Simulation summary

formula & theory & remark & Δ$_{r}$E for separately adsorbed species [eV] \\
\hline
surface reaction CH$_{2}$CHCH_ads → CHCHCH_ads + H_ads on single-crystal Pt(111) & rev-vdW-DF2 & not checked against measurements & 0.14 \\